DFT results

1. cluster of 2 tantalum atoms on hydroxylated monoclinic HfO2(-111) with 2.3 terminal OH per nm² and 2.3 bridging OH per nm², putative global minimum, including any reaction with the surface: PBEsol (remark: the same calculation in r2SCAN+rVV10 missed its lab check; it reacts with the surface, and a lower structure may well be missing) formation energy per metal atom (reference: bulk metal) 2.81 eV, binding energy per atom relative to free atoms (positive = bound) 6.12 eV
2. La atom inserted into amorphous Ta50C25N25, initially placed in the largest voids and relaxed, averaged over sites: r2SCAN (remark: a learned potential made the glass) net Bader charge on La in the relaxed resting position 1.44 e, volume assigned to lanthanum at rest by Bader partitioning of the charge density 18.0 Å3, La magmom, relaxed site 0 Bohr magnetons, d_NN of La at its relaxed site 2.35 angstrom
3. surface step ZrI4* + AlH2* → AlH2I* + ZrI3* at the Al-terminated (110) facet of D0_23-type ZrAl3: rev-vdW-DF2 d_TS(Zr-I), breaking bond 3.77 angstrom, d(I–Al) at the transition state for the incipient bond 2.83 angstrom, ν_imag of the transition state (magnitude, slab frozen) 30 cm^-1, q_ads(TS), net Bader charge -1.83 e, ZPE correction to E_a,fwd -0.02 eV
4. amorphous gallium-zinc oxide (1:2 Ga:Zn), Zn atom (bonded to 4 O; 3.59 Å from the defect) at interstitial H (charge -1; as a hydroxyl; nearest metals Zn at 2.4 Å, Zn at 2.5 Å, Zn at 2.6 Å, Zn at 2.6 Å and Ga at 3.2 Å): r2SCAN (remark: not checked against measurements; a learned potential made the glass; metals trap two of the electrons, and in HSE06 such forms are almost never as stable as charge +1; includes a lasting rearrangement of the glass; without the cell's charged background, about 0.2 eV higher per unit of positive charge; with the core hole its sign may differ) Zn 1s binding energy shift in the initial-state approximation, relative to the Zn mean in the pristine film 0.63 eV, defect-induced initial-state shift in the Zn 1s binding energy of the same atom 0.05 eV
5. wurtzite gallium(III) nitride, In–vacancy complex (In_Ga–Vac_Ga), charge -2, spin 1/2, about Cs symmetry, nucleus: Ga with 4 N at 1.90 to 1.97 Å, 1.9 Å from the atom with the most spin, mean of 2 alike: HSE06 (remark: the isotropic part lacks core polarization) isotropic hyperfine parameter a(⁶⁹Ga) -93.9 MHz, anisotropic part (A∥ − a_iso)/2 of the ⁶⁹Ga hyperfine interaction 0.98 MHz
6. ruthenium metal (P6_3/mmc, #194), Co impurity on the (0001) surface, unreconstructed stepped (01-19) slab, B-type steps (close-packed, triangular microfacet) alternating with A-type, terraces 10.5 Å wide on average, Co impurity on an outermost-layer Ru site at the centre of the terrace, 8.1 Å of step per impurity: RPBE on rescaled PBEsol geometries magnetic moment on the Co atom 1.5 Bohr magnetons
7. amorphous indium-gallium oxide (3:1 In:Ga), O atom (bonded to 3 In at 2.00 to 2.13 Å), quenched sample no. 6, free of defects: r²SCAN with semicore states (remark: such values missed their lab check; a learned potential made the glass) nuclear quadrupole coupling constant C_Q of ¹⁷O 4.93 MHz
8. the reaction Al(Me-amd)I2* → Al(Me-amd)I* + I* on Al/Ir-terminated IrAl(110), Me-amd: N,N'-dimethylacetamidinate: rev-vdW-DF2 (remark: this method puts whole depositions too far uphill; an adsorbate has partly split) reaction energy with each species adsorbed separately -0.63 eV